Computed values

1. a free-standing (011) film of 8 cation layers cut from polar orthorhombic (Pca21) Hf0.5Zr0.5O2, polar axis c, Hf and Zr in alternate planes, with 1 H2O taken up on each face per 37 Å² cell: LDA on r²SCAN+rVV10 geometries (remark: the same calculation in r2SCAN+rVV10 missed its lab check; includes the effect of the field from its faces' net charge; it may have no barrier to the lower form; rough, as the bare film leaves this phase; only metastable) energy change from the bare film (per H2O taken up, negative if favorable) -1.326 eV
2. a free-standing (101) film of 12 cation layers cut from polar orthorhombic (Pca21) ZrO2, polar axis c, with 3 H2O taken up on each face and 1 × (H⁺ taken off on the positive face and H⁺ added on the negative face) per 37 Å² cell: PBEsol on r²SCAN+rVV10 geometries (remark: not checked against measurements; rough, as the bare film leaves this phase) energy change from the bare film (per cell, taking up H2O, negative if favorable) -8.920 eV
3. polar o-phase (Pca21) HfO₂ (001) film with 6 layers of metal ions and vacuum on both sides, polar axis c, with 1 H2O taken up on each face and 1 × (H⁺ taken off on the positive face and H⁺ added on the negative face) per 26 Å² cell: LDA on r²SCAN+rVV10 geometries (remark: not checked against measurements; rough, as the bare film leaves this phase) energy change from the bare film (per cell, taking up H2O, negative if favorable) -3.755 eV